Q: What does HSE06 hybrid DFT give for KTlAgTaSe4 (I222) (remark: without LO-TO splitting)?
A: The highest phonon wavenumber at q = 0 (without LO–TO splitting) is 269 cm^-1.

Task: estimate the DFT (PBEsol) result for Zn2AlPN4 (I-4) (remark: without LO-TO splitting).
Answer: highest phonon wavenumber at q = 0 (without LO–TO splitting) 883 cm^-1

Q: What does DFT (PBEsol) give for ZnSiO3 (zinc metasilicate) (Ibam) (remark: without LO-TO splitting)?
A: The highest phonon wavenumber at q = 0 (without LO–TO splitting) is 1100 cm^-1.

Task: estimate the DFT (PBEsol) result for orthorhombic lanthanum gallium oxide (Pnma) (remark: without LO-TO splitting).
Answer: highest phonon wavenumber at q = 0 (without LO–TO splitting) 682 cm^-1

Q: What does DFT (PBEsol) give for Mg2NiPd (Fm-3m) (on the lattice of Mg2NiCu) (remark: without LO-TO splitting)?
A: The highest phonon wavenumber at q = 0 (without LO–TO splitting) is 318 cm^-1.

Task: estimate the PET-OMat-S (machine-learned potential) result for YZrSnC (P-3m1) (remark: without LO-TO splitting).
Answer: highest phonon wavenumber at q = 0 (without LO–TO splitting) 507 cm^-1

Q: What does HSE06+D3(BJ) give for η-Hf3N2 (remark: without LO-TO splitting)?
A: The highest phonon wavenumber at q = 0 (without LO–TO splitting) is 553 cm^-1.

Task: estimate the DFT (PBEsol) result for BaSr3Li4Sb4 (C2/m) (remark: without LO-TO splitting).
Answer: highest phonon wavenumber at q = 0 (without LO–TO splitting) 380 cm^-1

Task: estimate the DFT (PBEsol) result for Si (elemental silicon) (C2/m) (-1% uniaxial strain along [100]) (remark: without LO-TO splitting).
Answer: highest phonon wavenumber at q = 0 (without LO–TO splitting) 534 cm^-1
In the lab, unstrained Si (diamond, Fd-3m) shows a highest zone-centre phonon of 519.5 cm⁻¹ (Raman).

Task: estimate the PET-OMat-S (machine-learned potential) result for CoPtGe2Si2 (R-3m) (remark: without LO-TO splitting).
Answer: highest phonon wavenumber at q = 0 (without LO–TO splitting) 297 cm^-1

Q: What does PET-OMat-S+D3(BJ) (machine-learned potential) give for Mo3SSe4Te (Cm) (-3.6% biaxial strain in the (100) plane, other dimensions held) (remark: without LO-TO splitting)?
A: The highest phonon wavenumber at q = 0 (without LO–TO splitting) is 413 cm^-1.

Task: estimate the DFT (PBEsol) result for SrWF6 (P312) (remark: without LO-TO splitting).
Answer: highest phonon wavenumber at q = 0 (without LO–TO splitting) 626 cm^-1